First-principles data

trigonal Ga$_{3}$AlSe$_{4}$ (space group P3m1), selenium-site arsenic (site 5 of 8), on 1 of 24 sublattice sites / r2SCAN (remark: doubtful: it includes the strain energy of another functional's geometry) / substitution energy: 1.62 eV
orthorhombic La$_{3}$Ga$_{3}$Al$_{8}$ (space group Immm), gallium-site mercury (10-fold site), on 1 of 9 sublattice sites / r2SCAN (remark: doubtful: it includes the strain energy of another functional's geometry) / substitution energy: 0.16 eV
monoclinic Zr$_{2}$Ti$_{3}$Ni$_{2}$ (space group C2/m), nickel-site gold, on 1 of 8 sublattice sites / HSE06 (remark: doubtful: it includes the strain energy of another functional's geometry) / substitution energy: 0.14 eV
orthorhombic Ta$_{2}$WMoS$_{8}$ (space group Imm2), sulfur-site phosphorus (site 3 of 4), on 1 of 16 sublattice sites / r2SCAN (remark: doubtful: it includes the strain energy of another functional's geometry) / substitution energy: 2.16 eV
Ti3Ni4 (space group R-3), Ta substituting for Ni (14-fold site), 1 in 16 / LDA / substitution energy: 1.23 eV
hexagonal Au$_{3}$Ag$_{3}$Ga (space group P6$_{3}$/m), gallium-site lead, on 1 of 4 sublattice sites / r2SCAN+SOC (remark: doubtful: it includes the strain energy of another functional's geometry) / substitution energy: 0.69 eV
NaCl-type hafnium carbide, hafnium-site sodium, on 1 of 16 sublattice sites / r2SCAN+SOC / substitution energy: 7.23 eV
cubic silver tetracyanoborate (space group P$\bar{4}$3m), carbon-site chlorine, on 1 of 12 sublattice sites / LDA (remark: doubtful: it includes the strain energy of another functional's geometry) / substitution energy: 2.36 eV